Computed values

crystal & space group & functional & remark & result \\
\hline
trigonal Pb$_6$STe$_5$ & P$\bar{3}$m1, no. 164 & MACE-MPA-0 (machine-learned potential) & - & bulk modulus 39 GPa \\
tetragonal LiY$_2$AuO$_2$Te$_2$ & P$\bar{4}$m2, no. 115 & r²SCAN & without LO-TO splitting & highest zone-center phonon 471 cm⁻¹ \\
monoclinic Zr$_4$CO$_3$ & P2/m, no. 10 & MACE-MPA-0 (machine-learned potential) & doubtful: it relaxed to a cell whose proportions differ from the given one's by over 8% & bulk modulus 204 GPa \\
orthorhombic Ti$_2$TaN$_3$ & Immm, no. 71 & GGA-PBEsol & - & density of states within about 0.2 eV of the Fermi level 0.407 states/eV per atom; shear modulus (Hill average) 188.0 GPa; Young's modulus (Hill average) 470.8 GPa; Drude plasma energy (mean over directions) 8.736 eV; resistivity times mean free path, ρλ (mean over directions) 5.341 10⁻¹⁶ Ω m²; Poisson's ratio (Hill average) 0.252 \\